First-principles data

PBEsol on HSE06 geometries predicts that a Sc interstitial defect (Sc_{i}) in diamond cubic silicon in No. 227 (charge 0, spin 3/2, about Td symmetry, nucleus: Si with 4 Si at 2.34 to 2.35 Å, 4.54 Å from the atom with the most spin, mean of 12 alike) (remark: the ground state is unsure; sensitive to the k-mesh) has a net spin on the atom (in its Voronoi cell) of 0.018 electrons.